crystal; space group; system; functional; volume change on inserting one He atom [Å3]; total magnetic moment of the cell with one extra He atom relative to the pristine cell [μB]
hexagonal Zn15Ir; #187; He_i; r2SCAN; 37.9; 0.00
MoPd12; Im-3; interstitial He; r2SCAN; 8.6; 0.00